Calculated properties

According to r²SCAN+rVV10, the band of the Si-O stretch of OH bonded to Si (mixed with the motion of the slab's own bonds; the higher in wavenumber of 2 such; one mode per cell) at the reacting site after the step O-HfCl3* + H2O2 → O-HfCl2(OOH)* + HCl (earlier: HfCl4 binds at O-H and loses Cl as HCl) on α-cristobalite SiO2(101) with 4.9 single silanols per nm² (1.6 nm² cell) (remark: the product may have lower forms) has a mean length of the stretching bonds of 1.613 Å, a Cartesian force constant between the bond's two atoms (along the bond) of 29.4 eV/Å² and a share of the named motion in the band of 74 %.
At the GGA-PBEsol level, the band of the symmetric Ru-O stretch of O bonded to Al and three Ru (one mode per cell) at the reacting site after the step AlMe3 → AlMe2* + Me* on Ru(0001) with hcp-site O at one-quarter-monolayer coverage in a (2×2) arrangement (1.0 nm² cell) (remark: the product may have lower forms) shows a mean length of the stretching bonds of 2.105 Å.